Computed values

crystal; case; functional; remark; desorption energy of the etch product [eV]
fluorinated α-Al2O3(0001), θ(F) = 10.2 nm⁻²; reaction AlI3* → Al vacancy + AlI3(g) at a top Al atom (originally bonded to 3 F and 3 O), 1.37 nm² supercell with the surface rebuilt; RPBE//r²SCAN+rVV10; "not checked against measurements; a state may be metastable; the starting site has a lower form; the surface has many rebuilt forms, and lower ones may exist"; 1.14
amorphous HfO2 with 6.7 F per nm²; reaction Hf(CH3)* + 3 F* → Hf vacancy + HfF3(CH3)(g) at a top Hf atom (originally bonded to 5 F and 1 O), 1.19 nm² cell; r²SCAN+rVV10; "not checked against measurements; one patch of a glass that a learned potential made; the surface is metastable, as it has a lower form"; 4.25
α-AlF3(01-12) at its fivefold site; reaction Al(PMe3)* + 3 F* → Al vacancy + AlF3(PMe3)(g) at a top Al atom (originally bonded to 5 F), 1.92 nm² cell; r²SCAN+rVV10; not checked against measurements; 6.18
β-ZrF4(100) surface; reaction Zr(Me2amd)2* + 2 F* → Zr vacancy + ZrF2(Me2amd)2(g) (Me2amd = N,N'-dimethylacetamidinate) at a top Zr atom (originally bonded to 6 F), A = 1.54 nm² per surface cell; r²SCAN+rVV10; "not checked against measurements; a state may be metastable"; 4.34
amorphous GaF3; reaction Ga(CH3)2* + F* → Ga vacancy + GaF(CH3)2(g) at a top Ga atom (originally bonded to 5 F), 1.39 nm² cell; RPBE//r²SCAN+rVV10; "not checked against measurements; a state may be metastable; one site of one small amorphous model"; 0.92
ZnO(10-10) (wurtzite, P6_3mc, bare surface); reaction Zn(dmae)2* + 2 H* (on O) → Zn vacancy holding 2 H + Zn(dmae)2(g) (dmae = 2-dimethylaminoethoxide) at a top Zn atom (originally bonded to 3 O), A = 1.34 nm² per surface cell; r²SCAN+rVV10; "not checked against measurements; crowded by its periodic images"; 4.69
NiCl2(10-14); reaction Ni(py)* + 2 Cl* → Ni vacancy + NiCl2(py)(g) (py = pyridine) at a top Ni atom (originally bonded to 5 Cl), A = 1.44 nm² per surface cell; HSE06-D3(BJ)//r²SCAN+rVV10; not checked against measurements; 3.21
bare r-TiO2(110) (r = rutile); reaction Ti(CF3COO)4* + 4 H* (on O) → Ti vacancy holding 4 H + Ti(CF3COO)4(g) at a top Ti atom (originally bonded to 5 O), A = 1.15 nm² per surface cell; r²SCAN+rVV10; "not checked against measurements; a state may be metastable; crowded by its periodic images; sensitive to the slab's thickness"; 4.21
CoCl2(10-14) with a single extra CoCl2 formula unit; reaction Co(CH3)2* → Co(CH3)2(g) at the added Co atom (originally bonded to 4 Cl), A = 1.49 nm² per surface cell; rev-vdW-DF2//r²SCAN+rVV10; "not checked against measurements; another spin state is close in energy; its electronic state is in doubt"; 2.50
β-ZrF4(100) surface; reaction Zr(hfac)* + 3 F* → Zr vacancy + ZrF3(hfac)(g) at a top Zr atom (originally bonded to 6 F), A = 1.54 nm² per surface cell; r²SCAN+rVV10; not checked against measurements; 4.07
surface-fluorinated rutile-type SnO2(110) with an areal F density of 9.3 nm⁻²; reaction SnH3* + F* → Sn vacancy + SnH3F(g) at a top Sn atom (originally bonded to 5 O and 1 F), A = 1.29 nm² per surface cell; rev-vdW-DF2//r²SCAN+rVV10; "not checked against measurements; a state may be metastable; sensitive to the slab's thickness"; 1.38
MgCl2(10-14); reaction Mg(PEt3)* + 2 Cl* → Mg vacancy + MgCl2(PEt3)(g) at a top Mg atom (originally bonded to 5 Cl), 1.56 nm² cell; RPBE//r²SCAN+rVV10; not checked against measurements; 1.37